Ge<sub>3</sub>Ni<sub>4</sub>Pt<sub>4</sub>Si<sub>5</sub> (Pm, no. 6), +3.6% uniaxial strain along [010], other dimensions held | PBEsol | DOS near E<sub>F</sub> (about ±0.4 eV) 0.298 states/eV per atom | E(ε) − E(0) 12.13 meV per atom | applied uniaxial stress (σ > 0 for tension) 7.666 GPa
NbS<sub>8</sub>TaW<sub>2</sub> (Pm, no. 6) | WC | DOS near E<sub>F</sub> (about ±0.4 eV) 0.532 states/eV per atom
Se<sub>4</sub>TaZr (P-3m1, no. 164) | vdW-DF | DOS near E<sub>F</sub> (about ±0.4 eV) 0.492 states/eV per atom
N<sub>3</sub>TiZr<sub>2</sub> (C2/m, no. 12), -2.4% uniaxial strain along [010] | PBE | DOS near E<sub>F</sub> (about ±0.4 eV) 0.367 states/eV per atom | E(ε) − E(0) 7.690 meV per atom | applied uniaxial stress (σ > 0 for tension) -9.070 GPa